Calculated properties

Compound & Space group & Functional & Result \\
\hline
ZrNi2Ir & P4/mmm, no. 123 & r²SCAN & shear modulus 102 GPa; E-modulus 263 GPa; negative ratio of transverse to axial strain 0.29; calculated density 12 g/cm^3; bulk modulus 211 GPa; A_U 0.45 \\
Hf8CN4 & R-3m, no. 166 & r²SCAN & average QTAIM atomic volume of Hf 15.6 Å3; average QTAIM atomic volume of C 14.6 Å3; average QTAIM atomic volume of N 11.9 Å3 \\
LaYCu4Sn4 & P4mm & r²SCAN & calculated density 7.61 g/cm^3 \\
Mn2GaAl & Pmmm, no. 47 & r²SCAN & R at λ = 450 nm 45 %; R at λ = 550 nm 47 %; R at λ = 633 nm 50 %; R at λ = 650 nm 51 % \\
Ca2Pt3GaGe4 & P-4m2, no. 115 & r²SCAN & absorption cross section per particle volume (C_abs/V) for a small sphere immersed in water, 400 to 700 nm 22 μm²/μm³; absorption cross section per particle volume (C_abs/V) for a small sphere immersed in water, 700 to 1350 nm 6.5 μm²/μm³ \\
lithium hexafluorophosphate & R-3, no. 148 & r²SCAN & per-atom electron population of the occupied P(3p) states 0.8; normalized first moment of the occupied P 3p projected density of states about the VBM -5.39 eV; per-atom electron population of the occupied F(2p) states 5.6; normalized first moment of the occupied F 2p projected density of states about the VBM -2.14 eV \\
ZrMn2 & P63/mmc, no. 194 & r²SCAN & worst-axis resistivity scaling figure of merit ρ_0 × λ 39.3 ×10⁻¹⁶ Ω m² \\
NiB2S4O16 & C2/c, no. 15 & r2SCAN+U shifted to the HSE06 gap & direct absorption onset at α = 1 μm⁻¹ 5.92 eV; computed E_onset − E_g 0.21 eV; direct absorption onset at α = 10 μm⁻¹ 9.73 eV; α_direct at λ = 589 nm 0.00 per μm; ideal solar cell efficiency for a 0.5 μm thick absorber with direct absorption only 0.0 % \\
NbVS4 & Pm, no. 6 & r2SCAN+rVV10 & valence-band density-of-states effective mass 4.8 m₀; VB effective density of states at room temperature 2.6e+20 cm⁻³; energy offset ΔE to the next same-spin valence band 0.02 eV \\
Sr2Ru2Ga2C & C2/m, no. 12 & r²SCAN & Ru quadrupolar coupling constant C_Q (absolute value) 62.1 MHz; frequency of the uppermost Ru NQR line 18.3 MHz; V_zz at the Ga nucleus 7.73 ×10²¹ V/m²; electric field gradient asymmetry η at the gallium nucleus 0.80; Ga quadrupolar coupling constant C_Q (absolute value) 32.0 MHz; frequency of the uppermost Ga NQR line 17.6 MHz \\
Ca2Rh4GaAs3 & P-4m2, no. 115 & r²SCAN & color coordinate L* 78; a* 0.00; b* 8; metric chroma C*_ab 8 \\
C4H5EuN2O7S & P21/c, no. 14 & r2SCAN+rVV10 & magnetic moment at the Eu site 5.98 Bohr magnetons \\
Sr2BiFeO5 & Cmc21, no. 36 & r2SCAN+U & per-atom electron population of the occupied O(2p) states 5.2; normalized first moment of the occupied O 2p projected density of states about the VBM -2.24 eV \\
Ni2Fe3Sn(PO4)6 & R3, no. 146 & HSE & max. abs. magnetic moment per Fe atom (within atomic spheres) 4.00 Bohr magnetons; max. abs. magnetic moment per Ni atom (within atomic spheres) 1.77 Bohr magnetons \\
BaCeTcN4 & P21/m, no. 11 & r²SCAN & V/N 18.2 A^3/atom \\
Li4Cu3Cr3Te2O16 & P1, no. 1 & r2SCAN+U & per-atom electron population of the occupied Te(5p) states 1.3; normalized first moment of the occupied Te 5p projected density of states about the VBM -6.59 eV; per-atom electron population of the occupied O(2p) states 5.1; normalized first moment of the occupied O 2p projected density of states about the VBM -3.68 eV \\